{"formula": "Mg₂GaPN₄", "sg": "Pc, No. 7", "xc": "r2SCAN+rVV10", "shear modulus of elasticity [GPa]": 97, "Young's modulus E [GPa]": 245}
{"formula": "SrCaCrNbO₆", "sg": "Pc, No. 7", "xc": "r2SCAN+U", "shear modulus of elasticity [GPa]": 99, "Young's modulus E [GPa]": 252}
{"formula": "Y₂CuGaGe₂", "sg": "Pmm2, No. 25", "xc": "r²SCAN", "shear modulus of elasticity [GPa]": 65, "Young's modulus E [GPa]": 157}
{"formula": "DyGa", "sg": "Cmcm, No. 63", "xc": "r²SCAN", "shear modulus of elasticity [GPa]": 48, "Young's modulus E [GPa]": 118}